{"compound": "TaNbC2", "space_group": "P-3m1", "system": "Cl substituting for C (next to 4 Nb and 1 Ta), 1 in 16", "method": "rev-vdW-DF2", "remark": "doubtful: it includes the strain energy of another functional's geometry", "energy of substitution [eV]": 2.69}
{"compound": "BiTeO4", "space_group": "P1, no. 1", "system": "Sb_Te center (3-fold site), 1 in 8", "method": "PET-OMat-S (machine-learned potential)", "energy of substitution [eV]": -0.06}
{"compound": "YSc2N3", "space_group": "Pmmn, no. 59", "system": "Al_Sc center (site 1 of 2), 1 in 8", "method": "r²SCAN", "energy of substitution [eV]": 2.69}
{"compound": "LaRuFeSi2", "space_group": "I-4m2", "system": "Y substituting for La, 1 in 5", "method": "r²SCAN", "energy of substitution [eV]": -0.05}